Simulation summary

At the LDA level, triclinic ZrTiV$_2$O$_8$ (P1, No. 1) (remark: doubtful: it includes the strain energy of another functional's geometry) shows a formation energy from the elements of -3.12 eV atom⁻¹.